Simulation summary

Crystal & Space group & System & Method & Result \\
\hline
monoclinic C$_{2}$P$_{2}$O$_{6}$Te$_{2}$ & C2/c, #15 & under 6 GPa & r2SCAN meta-GGA & mean electron mass 0.72 electron masses \\
monoclinic Sr$_{2}$Zn$_{2}$As$_{3}$ & C2/m, #12 & ε$_{biax}$ = -3.6% in the (001) plane & r2SCAN meta-GGA & longest distance from Sr to its first shell of neighbours 3.455 Å; strain normal to the (001) plane 2.577 % \\
monoclinic Sr$_{2}$AuAsO$_{6}$ & C2/m, #12 & ε$_{biax}$ = +0.75% in the (010) plane & DFT (PBEsol) & energy relative to the unstrained cell 0.801 meV/atom; mean in-plane stress, positive in tension 1.535 GPa \\
IrB & Cmcm & +3% biaxial strain in the (010) plane & WC & density of states within about 0.2 eV of the Fermi level 0.111 states/eV per atom \\